DFT results

Formula & Space group & Theory & Remark & Result & experimental value \\
\hline
Mn5PtNi2 & I4/mmm & PBEsol & doubtful & density 10.61 g/cm3; average nearest-neighbor distance ⟨d$_{NN}$⟩ 2.492 Å; lattice constant a 3.591 Å; unit-cell edge length c 14.24 Å; average distance from the Mn site to its 12 nearest neighbors 2.538 Å & - \\
NbTaCd$_{4}$O$_{9}$ & P3c1 & r2SCAN & - & density 7.320 g/cm3; average nearest-neighbor distance ⟨d$_{NN}$⟩ 2.037 Å; lattice constant a 5.573 Å; unit-cell edge length c 14.63 Å; average distance from the Cd site to its 6 nearest neighbors 2.336 Å & - \\
C12H8Br2AuN4 & P-1 & r2SCAN+D3(BJ) & - & density 2.777 g/cm3; average nearest-neighbor distance ⟨d$_{NN}$⟩ 1.287 Å; lattice constant a 7.188 Å; unit-cell edge length b 7.301 Å; unit-cell edge length c 7.961 Å; average distance from the Au site to its 2 nearest neighbors 2.097 Å & - \\
cubic Laves phase Al$_{2}$La & Fd-3m & PBEsol & - & density 4.892 g/cm3; average nearest-neighbor distance ⟨d$_{NN}$⟩ 3.014 Å; lattice constant a 8.061 Å; average distance from the La site to its 16 nearest neighbors 3.379 Å & density = 4.74 g/cm³ (X-ray density), a = 8.18 Å (C15 (Cu2Mg type), diffraction) \\